CrMnAlC (space group P-3m1) by DFT (r2SCAN) → shortest Cr–C bond length 1.96 Å, shortest Mn–C bond length 1.97 Å, shortest Cr–Al bond length 2.62 Å
Sc₈As₃PS₄ (space group R3̄m) by DFT (r2SCAN) → shortest Sc–P bond length 2.62 Å, shortest Sc–S bond length 2.66 Å, shortest Sc–As bond length 2.67 Å
ThFr₂Se₃ (space group C2/m) by r2SCAN+rVV10 → shortest Th–Se bond length 2.94 Å, shortest Fr–Se bond length 3.44 Å
GaY₅Te₅ (space group C2/m) by r2SCAN+rVV10 → shortest Y–Ga bond length 2.90 Å, shortest Y–Te bond length 3.01 Å
InCuK₂Cl₆ (space group Fm3̄m) by r2SCAN+rVV10 → shortest Cu–Cl bond length 2.46 Å, shortest In–Cl bond length 2.52 Å, shortest K–Cl bond length 3.52 Å
BaCaMnS3 (space group Cmcm) by r2SCAN+rVV10 → shortest Mn–S bond length 2.35 Å, shortest Ca–S bond length 2.78 Å, shortest Ba–S bond length 3.21 Å
Pt2AuSn4 (space group R-3m) by DFT (r2SCAN) → shortest Pt–Sn bond length 2.70 Å, shortest Pt–Au bond length 2.77 Å
W₂CrRbO₈ (space group P3̄m1) by r2SCAN+U → shortest W–O bond length 1.74 Å, shortest Cr–O bond length 1.96 Å, shortest Rb–O bond length 3.01 Å